We ran DFT-HSE06 on Ta2SrBa3O9 (P-3m1) and found that its computed Eg is 4.9 eV. We ran DFT-HSE06 on Mg2BaSb2 (I4/mmm) and found that its computed Eg is 0.9 eV. When In2LaRbCl6 (R3) (biaxially strained by +1.6% in the (10-10) plane, cell otherwise fixed) is calculated with DFT-HSE06, the computed Eg is 4.5 eV. We ran DFT-r2SCAN on PdNb2 (I4/mcm) (constrained to the Nb2Ni lattice) and found that its computed Eg is 0.0 eV. We ran WC on SnInI2Br (Cm) and found that its computed Eg is 1.3 eV. When LaCd2 (P6/mmm) is calculated with HISS, the computed Eg is 0.0 eV. We ran LDA (VWN) on Pd3Zn (I4/mmm) and found that its computed Eg is 0.0 eV. We ran DFT-HSE06 on Zr2VC (P-6m2) (on the lattice of Zr2TiC) and found that its computed Eg is 0.0 eV. We ran optB86b-vdW on Al2PtHf6 (P-62m) (biaxial ε∥ = -3%, (11-20) plane) and found that its computed Eg is 0.0 eV. When In2ZnSc (P4/mmm) is calculated with DFT-PBEsol, the computed Eg is 0.0 eV. When ZrHfSi2O8 (I-4) (biaxially strained by +2.4% in the (001) plane, cell otherwise fixed) is calculated with DFT-HSE06, the computed Eg is 5.8 eV. We ran DFT-HSE06 on Au3Na2KAs2 (R-3m) and found that its computed Eg is 0.7 eV. When AlPO4 (P2_1) (biaxial ε∥ = -2.4%, (001) plane) is calculated with HISS, the computed Eg is 8.4 eV. Experiment gives unstrained AlPO4 (phase not stated) an optical gap of 8.1 eV. We ran DFT-HSE06 on IrHf (P4/mmm) (constrained to the NbIr lattice) and found that its computed Eg is 0.0 eV. When AlB2PAs2 (Imm2) (uniaxial strain ε = +1.2% along [010]) is calculated with DFT-r2SCAN, the computed Eg is 1.0 eV. We ran r2SCANh on ZnMgTe2 (Pmc2_1) (biaxially strained by +2.4% in the (100) plane, cell otherwise fixed) and found that its computed Eg is 2.5 eV.